Within r2SCAN meta-GGA, the asymmetric 44.4° grain boundary (1 -11 5)/(-1 -1 1) (Σ21) in fcc Rh is found to have an excess volume per unit area of 0.29 Å and a nearest-neighbour Rh–Rh spacing (minimum) of 2.45 Å.
the asymmetric 60° grain boundary (-9 3 4)/(-5 -1 20) in C11b WSi2 was studied in r2SCAN meta-GGA, where its excess volume per unit area equals 0.31 Å, its nearest-neighbour Si–Si spacing (minimum) equals 2.25 Å, its min. Si-W interatomic distance, d<sub>min</sub> equals 2.44 Å and its nearest-neighbour W–W spacing (minimum) equals 2.59 Å.
the asymmetric 50.1° grain boundary (2 -3 0)/(-2 8 -7) (Σ39) in fcc Cu was studied in r2SCAN meta-GGA (remark: a lower structure may exist), where its excess volume per unit area equals 0.22 Å and its nearest-neighbour Cu–Cu spacing (minimum) equals 2.32 Å.
the asymmetric 52.2° grain boundary (3 -4 0)/(2 -11 10) (Σ75) in CsCl-type RuAl was studied in r2SCAN meta-GGA, where its excess volume per unit area equals 0.36 Å, its nearest-neighbour Al–Al spacing (minimum) equals 2.46 Å, its min. Al-Ru interatomic distance, d<sub>min</sub> equals 2.38 Å and its nearest-neighbour Ru–Ru spacing (minimum) equals 2.37 Å.
the asymmetric 90.0° tilt grain boundary about [110], (-1 1 0)/(0 0 -1) in bcc Mo was studied in r2SCAN meta-GGA, where its excess volume per unit area equals 0.21 Å and its nearest-neighbour Mo–Mo spacing (minimum) equals 2.46 Å.
Within r2SCAN meta-GGA, the asymmetric 27.8° grain boundary (2 -8 7)/(-10 4 1) (Σ13) in fcc Al is found to have an excess volume per unit area of 0.21 Å and a nearest-neighbour Al–Al spacing (minimum) of 2.55 Å.
Within r2SCAN meta-GGA, the asymmetric (2 -3 5)/(-1 0 -1) GB with 104° misorientation in MnP-type NiSi (remark: may depend on the cell's size) is found to have an excess volume per unit area of 0.20 Å, a nearest-neighbour Si–Si spacing (minimum) of 2.36 Å, a min. Si-Ni interatomic distance, d<sub>min</sub> of 2.20 Å and a nearest-neighbour Ni–Ni spacing (minimum) of 2.42 Å.
the 90° asymmetrical (-7 -4 5)//(1 -2 1) grain boundary of CuAl<sub>2</sub> (θ phase) was studied in r2SCAN meta-GGA, where its excess volume per unit area equals 0.05 Å, its nearest-neighbour Al–Al spacing (minimum) equals 2.57 Å, its min. Al-Cu interatomic distance, d<sub>min</sub> equals 2.33 Å and its nearest-neighbour Cu–Cu spacing (minimum) equals 2.36 Å.
Within r2SCAN meta-GGA, the asymmetric 80° grain boundary (5 1 2)/(1 -1 -10) in Os2Al3-type Ru2Al3 is found to have an excess volume per unit area of 0.45 Å, a nearest-neighbour Al–Al spacing (minimum) of 2.55 Å, a min. Al-Ru interatomic distance, d<sub>min</sub> of 2.36 Å and a nearest-neighbour Ru–Ru spacing (minimum) of 2.49 Å.
Within r2SCAN meta-GGA, the asymmetric 52.2° grain boundary (5 -11 3)/(-5 -9 7) (Σ31) in fcc Ir is found to have an excess volume per unit area of 0.33 Å and a nearest-neighbour Ir–Ir spacing (minimum) of 2.52 Å.
Within r2SCAN meta-GGA, the asymmetric 73° grain boundary (-1 0 4)/(2 0 1) in D022 Al3Ti is found to have an excess volume per unit area of 0.23 Å, a nearest-neighbour Al–Al spacing (minimum) of 2.50 Å, a min. Al-Ti interatomic distance, d<sub>min</sub> of 2.62 Å and a nearest-neighbour Ti–Ti spacing (minimum) of 3.35 Å.
Within r2SCAN meta-GGA, the asymmetric 46.4° grain boundary (12 -11 5)/(16 -3 -5) (Σ29) in L12 Al3Sc is found to have an excess volume per unit area of 0.43 Å, a nearest-neighbour Al–Al spacing (minimum) of 2.52 Å, a min. Al-Sc interatomic distance, d<sub>min</sub> of 2.65 Å and a nearest-neighbour Sc–Sc spacing (minimum) of 2.97 Å.
the asymmetric 41.0° grain boundary (1 -11 7)/(3 -3 1) (Σ57) in fluorite NiSi2 was studied in r2SCAN meta-GGA, where its excess volume per unit area equals 0.45 Å, its nearest-neighbour Si–Si spacing (minimum) equals 2.30 Å, its min. Si-Ni interatomic distance, d<sub>min</sub> equals 2.21 Å and its nearest-neighbour Ni–Ni spacing (minimum) equals 2.48 Å.